{"formula": "ordered Li2S0.5Se0.5", "sg": "R-3m", "case": "N incorporated on the S sublattice, 1 in 4", "xc": "DFT (PBE)", "lattice constant a [Å]": 4.081, "lattice constant c [Å]": 19.82, "mean distance from the doped site to its 8 nearest neighbours [Å]": 2.284, "change in volume per atom [%]": -5.024}